DFT results

With AM05, we obtain for GeSi5N8 [Pm] (+2.4% biaxial strain in the (010) plane) (remark: doubtful) a hole effective mass mh* harmonically averaged over directions of 5.001 m_0.